Simulation summary

- P2SbSr4 in I-42d, #122, arsenic-on-antimony substitution, 1/4 substitution: r²SCAN+rVV10 density of electronic states g(E) within roughly 0.4 eV on either side of the Fermi level 0.763 states/eV per atom